We ran HSE12 on an Ag(Zr)⁰ center in MgZrPdAg (F4̄3m, #216) (supercell size: 32 atoms) and found that its mean density of states in a window of roughly ±0.4 eV centred on EF is 0.486 states/eV per atom.